Computed values

MACE-MPA-0 (machine-learned potential) gives YInGa2O6 in P-3m1, No. 164 a V/N of 12 Å^3/atom.

SevenNet-l3i5 (machine-learned potential) gives RuRh3Co2 in C2/m, No. 12 ((001) plane strained biaxially by -1.2%) a strain energy Es of 5.758 meV/atom and an average in-plane stress (σxx + σyy)/2 (tensile > 0) of -6.065 GPa.